When an F atom (bonded to Si; the higher in binding energy of 2 such) of intact adsorbed SiF4 on bare β-Si3N4(0001) (coverage 0.67 per nm²) is calculated with r2SCAN+rVV10 (remark: the surface is metastable, as it has a lower form; partly dissociated, with a bond stretched by over 18%; at best metastable, as a reacted form is lower), the r(F-Si) is 1.56 Å and the vertical distance above the highest heavy atom of the adsorbate-free surface is 2.6 Å.
We ran r2SCAN+rVV10 on an F atom (bonded to Si of the surface; one of 2 alike) of reacted F2 (split into 2 × F (on Si)) on uncovered (100) face of Si0.5Ge0.5, reconstructed into asymmetric dimers with primitive (2×2) periodicity (areal coverage of 0.82 per square nanometer) (remark: one random arrangement of the alloy; other products may be lower) and found that its r(F_ads–Si_surf) is 1.61 Å and its vertical distance above the highest heavy atom of the adsorbate-free surface is 1.1 Å.
When the F–Y complex (FO–YHf) in hafnon (hafnium silicate) (charge state 0, Cs symmetry) is calculated with HSE06 at r2SCAN's lattice, the bond length r(F–Si) in the defect centre is 1.649 Å.